Simulation summary

1. oP10-CrB4: r²SCAN percent change of axes for 1 percent of volume (a) 0.37, percent change of axes for 1 percent of volume (b) 0.22, percent change of axes for 1 percent of volume (c) 0.41
2. SrBi2O4 in #12: r²SCAN+rVV10 percent change of axes for 1 percent of volume (a) 0.36, percent change of axes for 1 percent of volume (b) 0.07, percent change of axes for 1 percent of volume (c) 0.60
3. Ag2In2TeS3 in C2: r²SCAN+rVV10 percent change of axes for 1 percent of volume (a) 0.32, percent change of axes for 1 percent of volume (b) 0.42, percent change of axes for 1 percent of volume (c) 0.24
4. hexagonal Ge2Sb2Te5: r²SCAN+rVV10 percent change of axes for 1 percent of volume (a) 0.15, percent change of axes for 1 percent of volume (c) 0.70